Computed values

Compound	System	Theory	Remark	Isotropic static electronic polarizability [Å3]
gaseous Zn(NHtBu)	name: (tert-butylamido)zinc	ωB97M-V without VV10//ωB97X-D3(BJ)	not checked against measurements	14.6
gaseous CF2CFCF2	name: pentafluoroallyl radical	ωB97M-V without VV10//ωB97X-D3(BJ)	not checked against measurements	6.61
gaseous Mn(OAc)	name: (acetato)manganese	ωB97M-V without VV10//ωB97X-D3(BJ)	not checked against measurements	11.4
gaseous IF2	name: iodine difluoride	ωB97M-V without VV10//ωB97X-D3(BJ)	not checked against measurements	5.59
gaseous Mo(C6H6)(CO)3	name: (benzene)tricarbonylmolybdenum	ωB97M-V without VV10//ωB97X-D3(BJ)	not checked against measurements	22.5
gaseous HfCl2(OMe)2	name: dichlorodimethoxohafnium	ωB97M-V without VV10//ωB97X-D3(BJ)	not checked against measurements	15.3
gaseous SiBr3I	name: tribromoiodosilane	ωB97M-V without VV10//ωB97X-D3(BJ)	not checked against measurements	18.1
gaseous Si(SH)4	name: tetrakis(sulfanyl)silane	ωB97M-V without VV10//ωB97X-D3(BJ)	not checked against measurements	16.5
gaseous WO2(NMe2)	name: (dimethylamido)dioxotungsten	ωB97M-V without VV10//ωB97X-D3(BJ)	not checked against measurements	12.0
gaseous Hf(CF3)Cl3	name: trichloro(trifluoromethyl)hafnium	ωB97M-V without VV10//ωB97X-D3(BJ)	not checked against measurements	14.2
gaseous PBr	name: phosphorus monobromide	ωB97M-V without VV10//ωB97X-D3(BJ)	not checked against measurements	7.24
gaseous AlH2(NMe2)	name: (dimethylamido)dihydridoaluminium	ωB97M-V without VV10//ωB97X-D3(BJ)	not checked against measurements	9.67
gaseous InH2(iPr)	name: dihydrido(isopropyl)indium	ωB97M-V without VV10//ωB97X-D3(BJ)	not checked against measurements	11.8
gaseous CaF	name: calcium monofluoride	ωB97M-V without VV10//ωB97X-D3(BJ)	not checked against measurements	17.5
gaseous Ga(NMe2)	name: (dimethylamido)gallium	ωB97M-V without VV10//ωB97X-D3(BJ)	not checked against measurements	10.8
gaseous Co(O2CH)2	name: bis(formato)cobalt	ωB97M-V without VV10//ωB97X-D3(BJ)	not checked against measurements	8.42
gaseous CrO2Cl	name: chlorodioxochromium	ωB97M-V without VV10//ωB97X-D3(BJ)	not checked against measurements	7.66
gaseous ZrCl4(C2H4)	name: tetrachloro(ethylene)zirconium	ωB97M-V without VV10//ωB97X-D3(BJ)	not checked against measurements	18.2
gaseous FeOF2	name: difluorooxoiron	ωB97M-V without VV10//ωB97X-D3(BJ)	not checked against measurements	4.80
gaseous HfCl(OMe)3	name: chlorotrimethoxohafnium	ωB97M-V without VV10//ωB97X-D3(BJ)	not checked against measurements	16.0
gaseous Se(vinyl)2	name: divinylselenium	ωB97M-V without VV10//ωB97X-D3(BJ)	not checked against measurements	12.0
gaseous Hf(iPr)Cl3	name: trichloro(isopropyl)hafnium	ωB97M-V without VV10//ωB97X-D3(BJ)	not checked against measurements	17.7
gaseous BCl2(Me-amd)	name: dichloro(N,N'-dimethylacetamidinato)borane	ωB97M-V without VV10//ωB97X-D3(BJ)	not checked against measurements	16.0
gaseous Sn(tBu)	name: (tert-butyl)tin	ωB97M-V without VV10//ωB97X-D3(BJ)	not checked against measurements	15.6